Computed values

compound & symmetry & system & method & result & experimental value \\
\hline
TiFePd6 & P4/mmm & - & r2SCAN & mass density 10.56 g/cc; energy relative to competing phases 2 meV per atom; E_coh 4.66 eV atom⁻¹; DOS at the Fermi level 0.37 per eV per atom & - \\
CrMo17N36 & R3m & - & r2SCAN & mass density 7.18 g/cc; energy relative to competing phases 62 meV per atom; E_coh 5.42 eV atom⁻¹ & - \\
Cd31CoO16Te16 & C2 & - & r2SCAN & mass density 6.43 g/cc; energy relative to competing phases 136 meV per atom; E_coh 2.64 eV atom⁻¹ & - \\
α-aluminum(III) oxide & - & non-spin-polarized & r2SCAN & mass density 3.98 g/cc; E_coh 6.45 eV atom⁻¹ & Al2O3 (corundum, R-3c): density 4 g/cm³ (ruby); Al2O3 (α, R-3c): cohesive energy 3052 kJ/mol (0 K, from formation enthalpies) \\
Y5Pd2 & C2/c & - & r2SCAN & mass density 5.66 g/cc; energy relative to competing phases 12 meV per atom; E_coh 4.65 eV atom⁻¹; DOS at the Fermi level 1.17 per eV per atom & - \\
CsScTe2 & P6_3/mmc & non-spin-polarized & r2SCAN & mass density 4.97 g/cc; E_coh 3.78 eV atom⁻¹ & - \\
Bi7Cu16TaO32 & C2 & - & r²SCAN+U & mass density 8.28 g/cc; energy relative to competing phases 42 meV per atom & - \\
LiPd6Ge & Fm-3m & - & r2SCAN & mass density 10.28 g/cc; energy relative to competing phases 67 meV per atom; E_coh 4.08 eV atom⁻¹; DOS at the Fermi level 0.86 per eV per atom & - \\
Cr3Si4 & I4/mmm & - & PBEsol & mass density 5.49 g/cc; energy relative to competing phases 210 meV per atom; DOS at the Fermi level 0.86 per eV per atom & - \\
Ba4Ge2Te5Se3 & P1 & - & r²SCAN+rVV10 & mass density 5.32 g/cc; energy relative to competing phases 14 meV per atom; E_coh 4.07 eV atom⁻¹ & - \\
MgZr3Pd12 & P4/mmm & - & r2SCAN & mass density 10.33 g/cc; energy relative to competing phases -5 meV per atom; E_coh 5.03 eV atom⁻¹; DOS at the Fermi level 0.27 per eV per atom & - \\
BaCeO3 (barium cerium oxide) & Pm-3m & - & r²SCAN+rVV10 & mass density 6.22 g/cc; energy relative to competing phases 51 meV per atom; E_coh 6.45 eV atom⁻¹ & BaCeO3 (tetragonal perovskite): density 6.363 g/cm³ (theoretical density) \\
Ag24IrP7Te32 & P1 & - & r²SCAN+rVV10 & mass density 6.38 g/cc; energy relative to competing phases 132 meV per atom; E_coh 2.91 eV atom⁻¹ & - \\
L12 Pd3Sn & Pm-3m & - & r2SCAN & mass density 11.35 g/cc; E_coh 4.39 eV atom⁻¹; DOS at the Fermi level 0.207 per eV per atom & - \\
BeZnGe2As4 & I-4 & - & r²SCAN+rVV10 & mass density 5.16 g/cc; energy relative to competing phases 9 meV per atom; E_coh 3.46 eV atom⁻¹ & - \\
Na2OsO5 & C2/c & non-spin-polarized & r2SCAN & mass density 4.52 g/cc; E_coh 4.38 eV atom⁻¹ & - \\
Y2WO6 & P212121 & - & r2SCAN & mass density 6.50 g/cc; energy relative to competing phases 16 meV per atom; E_coh 7.00 eV atom⁻¹ & Y2WO6 (P21/m): density 6630 kg/m³ \\
Cu3Al4 & Ia-3d & - & r2SCAN & mass density 5.03 g/cc; energy relative to competing phases 40 meV per atom; E_coh 3.91 eV atom⁻¹; DOS at the Fermi level 0.19 per eV per atom & - \\
Ba16Hf7WO32 & P4/mmm & - & PBEsol & mass density 7.55 g/cc; energy relative to competing phases 23 meV per atom & - \\
Hf4NbN5 & P6_3/mmc & - & r2SCAN & mass density 12.65 g/cc; E_coh 7.26 eV atom⁻¹; DOS at the Fermi level 0.255 per eV per atom & - \\
LaRhIn & P-62m & - & r2SCAN & mass density 8.49 g/cc; energy relative to competing phases 14 meV per atom; E_coh 4.73 eV atom⁻¹; DOS at the Fermi level 0.77 per eV per atom & - \\
delafossite CuRhO2 & - & - & r²SCAN+U & mass density 7.02 g/cc; energy relative to competing phases -50 meV per atom & - \\
Tl3MnO4 & P6_3 & - & r²SCAN+U & mass density 7.25 g/cc; energy relative to competing phases 54 meV per atom & - \\
Hf2Al3C4 & P6_3/mmc & - & r2SCAN & mass density 7.65 g/cc; energy relative to competing phases 0 meV per atom; E_coh 6.61 eV atom⁻¹; DOS at the Fermi level 0.09 per eV per atom & - \\